Simulation summary

crystal; space group; case; theory; cell volume per atom [Å3/atom]
CdPt15Si8; I-4m2; -; DFT (r2SCAN); 15.7
hexagonal GaYO3; P63cm; -; hybrid DFT (HSE06); 12.2
ZrTa63N64; Fm-3m; no spin; DFT (r2SCAN); 10.7
Al5Mn2Hf; I4/mmm; -; DFT (r2SCAN); 15.2